DFT results

According to PBEsol, the (31-41) twin boundary of hexagonal close-packed Hf (remark: not checked against measurements) has a work of separation of 3.40 J/m².